crystal	symmetry	functional	remark	top optical phonon [cm-1]
MgGeS3	C2/c	MACE-MPA-0 (machine-learned potential)	without LO-TO splitting	374
orthorhombic NiPt2Cu3	#47	HSE12s	doubtful; without LO-TO splitting	220